bare (111) face of Cu2O, C atom (in C3H9Si; bonded to 3 H and Si, and to Cu of the surface) of reacted SiMe3Cl (split into C3H9Si (on Cu and O) and Cl (on Cu)), at a coverage of 0.81/nm²; r²SCAN+rVV10 (remark: another termination may be more stable; the surface is metastable, as it has a lower form; includes a rearrangement of the slab; other products may be lower); minimum C–H bond length: 1.09 Å; longest C–H bond: 1.11 Å; internuclear distance of the carbon-silicon bond: 1.88 Å; length of the C-Cu bond to the substrate: 2.31 Å; height z (z = 0 at the top heavy atom of the adsorbate-free surface): 1.5 Å
reaction Ir(cyclo[CH2CHCHCHCHCH])(EtCp)* → Ir(EtCp)* + cyclo[CH2CHCHCHCHCH]* on Ir(100); rev-vdW-DF2 (remark: this method puts whole depositions too far uphill; an adsorbate's ring lies on the surface, and has nearly left its metal); ΔEr (each adsorbed species calculated separately): -1.20 eV
CuCl(110), reaction Cu(OH)* → Cu vacancy + Cu(OH)(g) at a top Cu atom (originally bonded to 3 Cl), 1.60 nm² cell; ωB97M-V//r²SCAN+rVV10 (remark: not checked against measurements; the whole slab distorted, so it may not be the real surface); desorption energy of the volatile etch product: 2.99 eV
Al-vacancy defect near the interface of pseudomorphically strained Al0.5Ga0.5N on GaN(0001), 4.1 Å into the Al0.5Ga0.5N from interface 1, the Ga face, (0001), of GaN against Al0.5Ga0.5N, at a site bonded to 4 N, Fermi level at the VBM of GaN, against fcc Al; r²SCAN (remark: one site in one model; the defect moves or rebonds away from this site; not converged with the cell's size; not checked against measurements); formation energy, charge state +4: 9.45 eV; formation energy, charge state +3: 9.01 eV
hexagonal La2O3 in P-3m1, Al on La's site next to Ge on La's site, charge 0, spin 1/2, about C1 symmetry, nucleus: La with 7 O at 2.34 to 2.76 Å, 3.8 Å from the atom with the most spin, mean of 2 alike; PBEsol on HSE06 geometries (remark: this charge is never the stable one; the isotropic part lacks core polarization); isotropic part of the ¹³⁹La hyperfine tensor: 34.2 MHz; axial component T of the ¹³⁹La A-tensor (A∥ = a_iso + 2T): 2.29 MHz
amorphous Ga2O3, O atom (neighbours Ga at 1.83 Å (which has 4 O), Ga at 1.93 Å (5 O), Ga at 1.97 Å (4 O); 3.03 Å from the defect) at an O vacancy (charge 0; the missing O was bonded to 3 Ga; nearest metals Ga at 1.4 Å, Ga at 1.7 Å, Ga at 2.3 Å, Ga at 3.3 Å and Ga at 3.4 Å); r²SCAN with a full core hole (remark: such values missed their lab check; a learned potential made the glass; includes a lasting rearrangement of the glass); O K-edge absorption onset shift relative to the same atom without the defect: -0.70 eV; O K-edge absorption centroid shift relative to the same atom without the defect: 0.10 eV
α-cristobalite SiO2(101) surface with 4.9 single silanol groups per nm², band of the C-H stretch of CH bonded to two C and O (3 modes per cell) at the reacting site after the step O-H* + Hf(OiPr)4 → O-Hf(OiPr)3* + iPrOH, A_cell = 1.6 nm²; rev-vdW-DF2 (remark: such values missed their lab check in r2SCAN+rVV10; the product may have lower forms); intensity-weighted band center in the harmonic approximation: 2890 1/cm
β-SiC, B_{C}–Al_{Si} pair, most stable configuration of each charge state; HSE (remark: the pair may not be bound; not checked against measurements); thermodynamic transition level ε(-1/-2) relative to the valence band maximum at a hydrostatic volumetric strain of -1.5%: 2.063 eV; thermodynamic transition level ε(-1/-2) relative to the valence band maximum at a hydrostatic volumetric strain of +1.5%: 2.032 eV; (-1/-2) transition level above the valence band maximum under -2% biaxial (001) in-plane strain, for the lowest-energy orientation: 2.009 eV; (-1/-2) transition level above the valence band maximum under +2% biaxial (001) in-plane strain, for the lowest-energy orientation: 1.881 eV; Fermi level above EV at which the stable charge state changes between -1 and -2, for the lowest-energy defect orientation at -1% strain under uniaxial stress along [110]: 2.016 eV; Fermi level above EV at which the stable charge state changes between -1 and -2, for the lowest-energy defect orientation at +1% strain under uniaxial stress along [110]: 2.023 eV
pristine Cu(111), N atom (in C6H18N3Sn; bonded to 2 C and Sn; one of 2 alike) of reacted Sn(NMe2)4 (split into C6H18N3Sn (on Cu) and C2H6N (on Cu)), at a coverage of 0.67/nm²; r²SCAN ΔSCF on r²SCAN+rVV10 geometries (remark: its lab check passed, but had no case like this; other products may be lower); N 1s core-level binding energy relative to EF (calibrated against one experimental peak): 397.48 eV
amorphous In-Ga-Zn-O (In:Ga:Zn = 2:1:3), O atom (bonded to 2 In and 1 Zn; 3.16 Å from the defect) at interstitial H (charge -1; as H on metal; nearest metals Ga at 1.6 Å, Zn at 1.9 Å, Zn at 3.1 Å, In at 3.2 Å and In at 3.3 Å); r²SCAN (remark: not checked against measurements; a learned potential made the glass; usually not the lowest form at this charge; includes a lasting rearrangement of the glass; without the cell's charged background, about 0.2 eV higher per unit of positive charge; with the core hole its sign may differ); O 1s binding energy shift in the initial-state approximation, relative to the O mean in the pristine film: -0.49 eV; O 1s BE shift (initial state only, same atom, defective minus pristine): -0.11 eV
HF2⁻-driven scission of the Hf–O bond of Hf(OH)3–OAl(OH)2(H2O), a cluster model of doped or mixed HfO2, in aqueous solution, plus 3 explicit H2O, etchant conc. 1 M, route beginning with attachment of the incoming group to the metal; ωB97M-V/C-PCM//B3LYP-D4 (remark: this method missed its lab check; the metal has fewer neighbors than in many solids, so may react far more easily than its film; the metal may hold too few waters; ωB97M-V's barriers on metals are below measured ones; forms with a further bridge, which can be much lower, were left out); Gibbs free energy barrier at 25 °C (largest rise from the reactants or any preceding minimum): 40.7 kJ/mol; log10 of the pseudo-first-order Eyring rate constant per bond in s⁻¹ at 25 °C and 1 mol/L etchant: 5.7
Si(100)-(2×1) surface made up of H–Si–Si–OH dimers with all OH groups on one side of the row, band of the Si-O stretch of OH bonded to Si (2 modes per cell) at the reacting site before the step O-H* + MoO2Cl2 → O-MoO2Cl* + HCl, A_cell = 1.2 nm²; rev-vdW-DF2 (remark: not checked against measurements); out-of-plane IR intensity per cell: 110 km/mol
missing Si atom close to the Al2O3/Si(001) heterointerface, 1.8 Å into the Si from interface 2, the lower (001) face of Si against Al2O3, at a site bonded to 4 Si; HSE (remark: one site in one model; one charge is only metastable; the defect moves or rebonds away from this site; includes a wider rearrangement of the stack; not converged with the cell's size; this method missed its lab check); Et − Ev (+2/0), Si: -0.17 eV; E_CBM(Si) − ε(+2/0): 1.30 eV; (+2/0) charge transition level above the VBM of amorphous Al2O3: 3.25 eV; Ec − E(+2/0), amorphous Al2O3: 2.19 eV
bare (110) face of GaAs, O atom (bonded to O, and to As of the surface) of intact adsorbed O2, at a coverage of 0.74/nm²; r²SCAN on r²SCAN+rVV10 geometries (remark: a bond of the surface opens); ground-state QTAIM charge of O: -0.58 e
amorphous In-Ga-Zn-O (In:Ga:Zn = 3:2:1), O atom (of a hydroxyl; neighbours Ga at 1.96 Å (which has 5 O), Ga at 1.98 Å (3 O), In at 2.42 Å (5 O); H at 1.019 Å; 1.02 Å from the defect) at interstitial H (charge -1; as a hydroxyl; nearest metals Ga at 2.3 Å, In at 2.5 Å, Ga at 2.5 Å, In at 2.6 Å and In at 2.9 Å); r²SCAN ΔSCF (remark: a learned potential made the glass; metals trap two of the electrons, and in HSE06 such forms are almost never as stable as charge +1; includes a lasting rearrangement of the glass; without the cell's charged background, about 0.2 eV higher per unit of positive charge); ΔBE(O 1s) relative to the O mean in the defect-free film: 1.31 eV
Ru2Al3 in I4/mmm, Zn migration by the vacancy mechanism, on Ru's site, paired with a vacancy of Ru; r²SCAN; net Bader charge of the Zn atom in the transition state: -0.67 e; m_Zn at the TS: 0 Bohr magnetons; relaxation volume at the saddle point: 6.1 Å³; d_min(Zn-Al) at the TS: 2.59 Å; d_min(Zn-Ru) at the TS: 2.82 Å
amorphous In-Ga-Zn oxide (In:Ga:Zn = 1:2:1), Ga atom (neighbours O at 1.79, 1.84 and 1.91 Å; H at 1.61 Å; nearest metal Ga at 2.82 Å; 1.61 Å from the defect) at an O vacancy holding one H (charge +1; as H on metal; the missing O was bonded to 1 In and 2 Ga; nearest metals Ga at 1.9 Å, In at 2.1 Å, Ga at 2.4 Å, Zn at 2.8 Å and In at 3.6 Å); HSE06 ΔSCF on r²SCAN geometries (remark: not checked against measurements; a learned potential made the glass; without the cell's charged background, about 0.2 eV higher per unit of positive charge); ΔBE(Ga 2p) relative to the Ga mean in the defect-free film: 0.37 eV
reaction Ru(C2H5)Cp(CO)2* → Ru(C2H5)Cp(CO)* + CO* on Ru(10-15) precovered with 4.1 C2H5 per nm², lateral cell area: 1.69 nm²; optB88-vdW//rev-vdW-DF2 (remark: the same calculation in rev-vdW-DF2 missed its lab check on clean surfaces' barriers; any barrier to entering the layer is left out); ETS − E(gas-phase reactant): -1.73 eV
surface reaction Al(N(CH3)2)F2(ads) → AlF2(ads) + N(CH3)2(ads) on RuAl(110), Al/Ru-terminated; harmonic transition-state theory on rev-vdW-DF2 (remark: this method missed its lab check on barriers); lg(k_fwd/s⁻¹) at 200 °C: 6.6; lg(k_fwd/s⁻¹) at 300 °C: 7.6; lg(k_fwd/s⁻¹) at 400 °C: 8.3; 300 °C reverse rate constant per site at unit coverages, log10(k/s⁻¹): 10.8; base-10 logarithm of the reactive sticking coefficient at 300 °C: 0.0
hexagonal Ge3N4 in No. 176, structure type β-Si3N4, shear loading on (01-10) parallel to [0001], other σij = 0; RPBE; τ_true(γ = 21%): 11.2 GPa; τ_true(γ = 21.4%): 11.1 GPa; τ_true(γ = 21.9%): 10.7 GPa
amorphous Ga-Zn oxide (Ga:Zn = 2:1), O atom (bonded to 2 Ga and 1 Zn; 3.66 Å from the defect) at interstitial H (charge -1; as a hydroxyl; nearest metals Ga at 2.4 Å, Zn at 2.5 Å, Zn at 2.6 Å, Zn at 2.6 Å and Ga at 2.7 Å); LAK on r²SCAN geometries (remark: such values missed their lab check; a learned potential made the glass; metals trap two of the electrons; includes a lasting rearrangement of the glass); C_Q(¹⁷O): 4.91 MHz
bilayer of α-In2Se3-type In2S3 (fourfold side down) sliding from AbBcA BaAcB to AbBcA CbBaC stacking, stacking notation starts at the bottom, capitals mark anions; optB86b-vdW (remark: not checked against measurements; rough, as the gap is nearly or fully closed; a layer's own planes slip at some shifts, so it may keep its form only by symmetry); peak interlayer shear stress (out of AbBcA BaAcB stacking): 354 MPa
single Mn adatom on 1.5% biaxially tensile-strained Al(111); r²SCAN+rVV10 (remark: this method missed its lab check on metal adatoms); adatom adsorption energy, E_ads = E(slab+atom) − E(slab) − E(atom): -2.168 eV
wurtzite GaN in No. 186, Li_{Ga}–B_{Ga} pair, charge -1, spin 1/2, about C1 symmetry, nucleus: N with 1 B at 1.61 Å and 2 Ga at 2.01 to 2.02 Å, with the most spin; r²SCAN on HSE06 geometries; ¹⁴N nuclear quadrupole coupling constant: 3.54 MHz; N↑ − N↓ in the atom's Voronoi cell: 0.766 electrons
α-Al2O3 in No. 167, Ag_{Al}, charge 0, spin 1, about C3 symmetry, nucleus: Al with 6 O at 1.86 to 1.99 Å, 2.72 Å from the atom with the most spin; HSE (remark: the isotropic part lacks core polarization); ²⁷Al Fermi contact coupling A_iso: -4.71 MHz; axial part b of the aluminum-27 hyperfine interaction (A∥ = A_iso + 2b): 0.46 MHz
pristine Mo(110), surface Mo atom (bonded to H and 10 Mo, and to B of the adsorbate; 0.1 Å above the adsorbate-free surface's top heavy atom; one of 2 alike) beside the adsorbed product of the step B2H6 → H* + B2H5* (B2H6 dissociates at its B-H bond), at a coverage of 0.89/nm²; r²SCAN ΔSCF on r²SCAN+rVV10 geometries (remark: its lab check passed, but had no case like this; the product may have lower forms); Mo 3d5/2 core-level binding energy relative to EF (calibrated against one experimental peak): 227.75 eV; molybdenum 3d5/2 core-electron binding energy shift (ΔCEBE) from the same level in the substrate: -0.15 eV; ΔBE_initial(Mo 3d5/2) vs. substrate peak: -0.06 eV; final-state contribution to the Mo 3d5/2 core-level shift relative to the substrate peak: -0.09 eV
Na+Al co-substituted rocksalt ZnO (cation-site fractions: 4.17% Na, 4.17% Al), σ = 0, single SQS configuration, Zn44Na2Al2O48; r²SCAN (remark: the same calculation in r2SCAN+rVV10 missed its lab check); energy above the wurtzite phase: 174.1 meV per formula unit
a-GaZnO (Ga:Zn = 1:2), Zn atom (with a share of the trapped electrons; neighbours O at 2.00, 2.18 and 2.30 Å; nearest metal Zn at 2.44 Å; 2.8 Å from the defect) at an O vacancy holding one H (charge -1; as H on metal; the missing O was bonded to 1 Ga and 3 Zn; nearest metals Ga at 1.8 Å, Zn at 2.1 Å, Zn at 2.2 Å, Zn at 2.8 Å and Zn at 3.2 Å); HSE06 on r²SCAN geometries (remark: such values missed their lab check; a learned potential made the glass; metals trap two of the electrons, and in HSE06 such forms are almost never as stable as charge +1); ⁶⁷Zn quadrupole coupling C_Q (eQV_zz/h): -29.7 MHz; quadrupole asymmetry parameter η: 0.58
h-BN, V_{N}–Be_{B} pair, experimental lattice parameters, charge state -1, S = 1/2, approximately C_2v symmetry; r²SCAN on HSE06 geometries; total net spin on boron atoms: 0.81 electrons; total net spin on beryllium atoms: 0.08 electrons; total net spin on nitrogen atoms: 0.11 electrons
a-InGaO (In:Ga = 1:5), In atom (bonded to 5 O and 1 H; to 5 O without the defect; 2.26 Å from the defect) at an O vacancy holding one H (charge +1; as H on metal; the missing O was bonded to 1 In and 2 Ga; nearest metals Ga at 1.8 Å, In at 2.3 Å, Ga at 3.0 Å, Ga at 3.6 Å and Ga at 3.7 Å); HSE06 on r²SCAN geometries (remark: such values missed their lab check, which had only other elements; a learned potential made the glass; includes a lasting rearrangement of the glass); C_Q(¹¹⁵In): -316 MHz
cubic ZnTe(100) surface in No. 216, 6.12 × 6.12 Å² cell, 18.3 Å slab cleaved along a stepped path; r²SCAN (remark: the clean faces are a reconstruction, which may need heat to form; may depend on the slab's thickness; may be a surface state); ionization potential (IP) of the highest occupied state: 5.32 eV
the gas-phase reaction Ru(C2H5)Cp(CO)2 + Si(NH2)(OSiH3)3 → Ru(NH2)Cp(CO)2 + Si(OSiH3)3(CH2CH3), second reactant: a molecular model of an amino group on oxide; surface modeled: silicon oxynitride; PW6B95-D3(BJ)//ωB97X-D3(BJ) (remark: not checked against measurements); ΔH of reaction at 298 K: 88.6 kJ/mol